{"compound": "V2WRe", "space_group": "P4/mmm, tetragonal", "method": "the Boltzmann equation for a metal (r²SCAN, scaled by Ziman's formula, with PBEsol's spin-orbit correction)", "phonon-limited resistivity at 77 K from the Ziman formula (r2SCAN, including any spin-orbit correction) [μΩ-cm]": 0.49}
{"compound": "Sc2SbTe", "space_group": "Pmma", "system": "spin-orbit: if heavy", "method": "the Boltzmann equation for a metal (r²SCAN, scaled by Ziman's formula, with PBEsol's spin-orbit correction)", "phonon-limited resistivity at 77 K from the Ziman formula (r2SCAN, including any spin-orbit correction) [μΩ-cm]": 3.25}
{"compound": "Ta3W4B2", "space_group": "Cmmm, orthorhombic", "system": "spin-orbit: if heavy", "method": "the Boltzmann equation for a metal (r²SCAN, scaled by Ziman's formula, with PBEsol's spin-orbit correction)", "phonon-limited resistivity at 77 K from the Ziman formula (r2SCAN, including any spin-orbit correction) [μΩ-cm]": 1.71}
{"compound": "HfCoAl2", "space_group": "Cmcm, orthorhombic", "method": "the Boltzmann equation for a metal (r²SCAN, scaled by Ziman's formula, with PBEsol's spin-orbit correction)", "phonon-limited resistivity at 77 K from the Ziman formula (r2SCAN, including any spin-orbit correction) [μΩ-cm]": 4.16}
{"compound": "LaInSb2", "space_group": "P21/m, monoclinic", "system": "spin-orbit: if heavy", "method": "the Boltzmann equation for a metal (r²SCAN, scaled by Ziman's formula, with PBEsol's spin-orbit correction)", "phonon-limited resistivity at 77 K from the Ziman formula (r2SCAN, including any spin-orbit correction) [μΩ-cm]": 10.76}
{"compound": "Rh3GaBi2", "space_group": "P-62m, hexagonal", "system": "spin-orbit: if heavy", "method": "the Boltzmann equation for a metal (r²SCAN, scaled by Ziman's formula, with PBEsol's spin-orbit correction)", "phonon-limited resistivity at 77 K from the Ziman formula (r2SCAN, including any spin-orbit correction) [μΩ-cm]": 5.47}
{"compound": "TaMoN", "space_group": "P4/nmm, tetragonal", "system": "spin-orbit: if heavy", "method": "the Boltzmann equation for a metal (r²SCAN, scaled by Ziman's formula, with PBEsol's spin-orbit correction)", "phonon-limited resistivity at 77 K from the Ziman formula (r2SCAN, including any spin-orbit correction) [μΩ-cm]": 1.77}
{"compound": "LiPt4Te4", "space_group": "R-3m, rhombohedral", "system": "spin-orbit: if heavy", "method": "the Boltzmann equation for a metal (r²SCAN, scaled by Ziman's formula, with PBEsol's spin-orbit correction)", "phonon-limited resistivity at 77 K from the Ziman formula (r2SCAN, including any spin-orbit correction) [μΩ-cm]": 3.95}
{"compound": "IrSi2", "space_group": "Fm-3m, cubic", "method": "the Boltzmann equation for a metal (r²SCAN, scaled by Ziman's formula, with PBEsol's spin-orbit correction)", "phonon-limited resistivity at 77 K from the Ziman formula (r2SCAN, including any spin-orbit correction) [μΩ-cm]": 2.84}
{"compound": "Hf3ZrC4", "space_group": "Pm-3m, cubic", "system": "spin-orbit: if heavy", "method": "the Boltzmann equation for a metal (r²SCAN, scaled by Ziman's formula, with PBEsol's spin-orbit correction)", "phonon-limited resistivity at 77 K from the Ziman formula (r2SCAN, including any spin-orbit correction) [μΩ-cm]": 1.14}
{"compound": "Hf4InGaC2", "space_group": "R3m, rhombohedral", "method": "the Boltzmann equation for a metal (r²SCAN, scaled by Ziman's formula, with PBEsol's spin-orbit correction)", "phonon-limited resistivity at 77 K from the Ziman formula (r2SCAN, including any spin-orbit correction) [μΩ-cm]": 22.97}
{"compound": "Hf2TlC MAX phase", "system": "spin-orbit: if heavy", "method": "the Boltzmann equation for a metal (r²SCAN, scaled by Ziman's formula, with PBEsol's spin-orbit correction)", "phonon-limited resistivity at 77 K from the Ziman formula (r2SCAN, including any spin-orbit correction) [μΩ-cm]": 2.10}